We ran r2SCAN on ZrFePt₂ (I4/mmm) and found that its imaginary part of the interband dielectric function at 0.5 eV is 7.5, its imaginary part of the interband dielectric function at 0.75 eV is 13, its imaginary part of the interband dielectric function at 1 eV is 17, its imaginary part of the interband dielectric function at 1.25 eV is 19, its imaginary part of the interband dielectric function at 1.5 eV is 28 and its imaginary part of the interband dielectric function at 2 eV is 28.
When CaCuP₂ (Cmcm) is calculated with r2SCAN, the imaginary part of the interband dielectric function at 0.5 eV is 23, the imaginary part of the interband dielectric function at 0.75 eV is 11, the imaginary part of the interband dielectric function at 1 eV is 7.7, the imaginary part of the interband dielectric function at 1.25 eV is 5.6, the imaginary part of the interband dielectric function at 1.5 eV is 5.0 and the imaginary part of the interband dielectric function at 2 eV is 6.1.
When MgAg2Ga (P4/mmm) is calculated with r2SCAN, the imaginary part of the interband dielectric function at 0.5 eV is 72, the imaginary part of the interband dielectric function at 0.75 eV is 59, the imaginary part of the interband dielectric function at 1 eV is 36, the imaginary part of the interband dielectric function at 1.25 eV is 21, the imaginary part of the interband dielectric function at 1.5 eV is 17 and the imaginary part of the interband dielectric function at 2 eV is 16.
When Ir2ZnB (Cmcm) is calculated with r2SCAN, the imaginary part of the interband dielectric function at 0.5 eV is 36, the imaginary part of the interband dielectric function at 0.75 eV is 29, the imaginary part of the interband dielectric function at 1 eV is 19, the imaginary part of the interband dielectric function at 1.25 eV is 13, the imaginary part of the interband dielectric function at 1.5 eV is 11 and the imaginary part of the interband dielectric function at 2 eV is 14.
When Ta₂CAs (R3m) is calculated with r2SCAN, the imaginary part of the interband dielectric function at 0.5 eV is 25, the imaginary part of the interband dielectric function at 0.75 eV is 22, the imaginary part of the interband dielectric function at 1 eV is 20, the imaginary part of the interband dielectric function at 1.25 eV is 19, the imaginary part of the interband dielectric function at 1.5 eV is 21 and the imaginary part of the interband dielectric function at 2 eV is 15.
When Sc8CoZn3 (P63mc) is calculated with r2SCAN, the imaginary part of the interband dielectric function at 3 eV is 13 and the imaginary part of the interband dielectric function at 5 eV is 4.8.
We ran r2SCAN on CaRhIn₅ (P4/mmm) and found that its imaginary part of the interband dielectric function at 0.5 eV is 41, its imaginary part of the interband dielectric function at 0.75 eV is 35, its imaginary part of the interband dielectric function at 1 eV is 44, its imaginary part of the interband dielectric function at 1.25 eV is 38, its imaginary part of the interband dielectric function at 1.5 eV is 39 and its imaginary part of the interband dielectric function at 2 eV is 23.
We ran r2SCAN on Zr2CoAu (P4/mmm) and found that its imaginary part of the interband dielectric function at 0.5 eV is 107, its imaginary part of the interband dielectric function at 0.75 eV is 58, its imaginary part of the interband dielectric function at 1 eV is 37, its imaginary part of the interband dielectric function at 1.25 eV is 20, its imaginary part of the interband dielectric function at 1.5 eV is 16 and its imaginary part of the interband dielectric function at 2 eV is 14.
We ran r2SCAN on Sr₄ScTi₃O₁₂ (Im-3m) and found that its imaginary part of the interband dielectric function at 0.5 eV is 1.6, its imaginary part of the interband dielectric function at 0.75 eV is 0.43, its imaginary part of the interband dielectric function at 1 eV is 0.18, its imaginary part of the interband dielectric function at 1.25 eV is 0.07, its imaginary part of the interband dielectric function at 1.5 eV is 0.05 and its imaginary part of the interband dielectric function at 2 eV is 0.01.
When RhPt₂ (Immm) is calculated with r2SCAN, the imaginary part of the interband dielectric function at 0.5 eV is 130, the imaginary part of the interband dielectric function at 0.75 eV is 97, the imaginary part of the interband dielectric function at 1 eV is 60, the imaginary part of the interband dielectric function at 1.25 eV is 48, the imaginary part of the interband dielectric function at 1.5 eV is 39 and the imaginary part of the interband dielectric function at 2 eV is 26.
We ran r2SCAN on Cu₂AuAl (Pmmn) and found that its imaginary part of the interband dielectric function at 0.5 eV is 35, its imaginary part of the interband dielectric function at 0.75 eV is 45, its imaginary part of the interband dielectric function at 1 eV is 34, its imaginary part of the interband dielectric function at 1.25 eV is 26, its imaginary part of the interband dielectric function at 1.5 eV is 17 and its imaginary part of the interband dielectric function at 2 eV is 6.9.
When WNi2Pt (Pnma) is calculated with r2SCAN, the imaginary part of the interband dielectric function at 3 eV is 29 and the imaginary part of the interband dielectric function at 5 eV is 8.2.